DFT results

Y₄Au₆SiGe (#42) was studied in SOGGA (remark: doubtful: it includes the strain energy of another functional's geometry), where its energy of mixing from Y2Au3Ge and Y2Au3Si in the Pmm2 structure equals -0.361 meV/atom.